Computed values

| Compound | Space group | System | Functional | Remark | Result |
|---|---|---|---|---|---|
| HfZr<sub>2</sub>Zn<sub>3</sub>(1 1 0) slab | P4/mmm | 4.6 Å thick | DFT-HSE06 | doubtful: it includes the strain energy of another functional's geometry | surface formation energy 1.92 J m-2 |
| Cd<sub>5</sub>Zn<sub>2</sub>Se<sub>7</sub> | Cm | P incorporated on the Se sublattice (site 1 of 7), 1 of 21 replaced | PET-OMat-S+D3(BJ) (machine-learned potential) | - | substitution energy E<sub>sub</sub> 1.74 eV |